First-principles data

6-layer MoS2 film, AbA–CaC–BcB–CaC–AbA–BcB stacked from the bottom, sites lettered from the bottom, anions in capitals by r²SCAN+rVV10 => spacing between the facing atomic planes of layers 1 and 2 (from the bottom) 3.104 Å, spacing between the facing atomic planes of layers 2 and 3 (from the bottom) 3.094 Å, spacing between the facing atomic planes of layers 3 and 4 (from the bottom) 3.093 Å, spacing between the facing atomic planes of layers 4 and 5 (from the bottom) 3.095 Å, spacing between the facing atomic planes of layers 5 and 6 (from the bottom) 3.105 Å
a 5-layer stack of H-MoTe2 in AbA BcB CaC BcB CaC stacking, sites lettered from the bottom, anions in capitals by LDA (remark: not checked against measurements) => spacing between the facing atomic planes of layers 1 and 2 (from the bottom) 3.330 Å, spacing between the facing atomic planes of layers 2 and 3 (from the bottom) 3.339 Å, spacing between the facing atomic planes of layers 3 and 4 (from the bottom) 3.343 Å, spacing between the facing atomic planes of layers 4 and 5 (from the bottom) 3.335 Å